DFT results

α-quartz SiO2 (P3221, #154), Se incorporated on the O sublattice (Se_O), charge -1, spin 1/2, about C1 symmetry, nucleus: O with 2 Si at 1.60 to 1.62 Å, 4.09 Å from the atom with the most spin
functional: HSE06 hybrid DFT
remark: this charge is never the stable one
¹⁷O HFC principal value Aii (lowest in magnitude): -6.52 MHz
¹⁷O principal hyperfine coupling constant (middle by magnitude): -6.65 MHz
principal component of A(¹⁷O) with the largest absolute value: -8.31 MHz
core contribution to the ¹⁷O Fermi contact term: 0.24 MHz